[optB88-vdW] La3Tl3Se2STe3 (Cm): energy of formation = -1.42 eV per atom
[HSE06] ZnZr2Sc (I-4m2): energy of formation = -0.03 eV per atom
[PBEsol] Sn5InNi2Sr2 (Amm2): energy of formation = -0.48 eV per atom
[HSE06] Mg2NH (R-3m): energy of formation = -0.55 eV per atom
[SCAN] ordered PtSi0.75Ge0.25 (R3m) (remark: doubtful: it includes the strain energy of another functional's geometry): energy of formation = -0.61 eV per atom
[HSE06] HgPbNa2Cl6 (R3): energy of formation = -1.32 eV per atom
[HSE06] Ga3RhLa (I4mm): energy of formation = -0.83 eV per atom
[r2SCAN] CuTa (P4/nmm): energy of formation = 0.15 eV per atom
[HSE06] Nb5TaZrHfS12 (P1): energy of formation = -1.28 eV per atom
[MS2] PbGe4 (R3m): energy of formation = 0.18 eV per atom
[r2SCAN] Hf4CuC2S (P-6m2): energy of formation = -1.01 eV per atom
[r2SCAN] RbHg4P2Bi (R-3m): energy of formation = -0.05 eV per atom